DFT results

formula  space group  system  theory  remark  result
amorphous InGaZnO4 of low density (5.24 g/cm³)  -  O atom (bonded to 2 Ga and 1 Zn at 1.83 to 2.08 Å), defect-free, quenched sample 7  r2SCAN with semicore states  such values missed their lab check; a learned potential made the glass  ¹⁷O quadrupole coupling constant (C_Q) 4.70 MHz
monoclinic hafnia  P2<sub>1</sub>/c  W replacing Hf (W<sub>Hf</sub>), charge +1, spin 1/2, about C1 symmetry, nucleus: Hf with 7 O at 2.03 to 2.23 Å, 3.92 Å from the atom with the most spin  DD-PBE0 on HSE06 geometries  -  integrated spin magnetization in the atom's Voronoi volume 0.004 electrons